First-principles data

Formula & Case & Theory & Remark & (+3/+2) charge transition level above the VBM of amorphous InGaZnO₄ [eV] \\
\hline
an O vacancy with added N near the interface of amorphous SiO2 on amorphous InGaZnO4 (model 2) & 2.3 Å into the amorphous InGaZnO4 from interface 1 & r²SCAN & one site in one model; one charge is only metastable; the glass itself may hold the carrier; includes a wider rearrangement of the stack; an unsure charge correction; the same calculation in HSE06 missed its lab check & -0.09 \\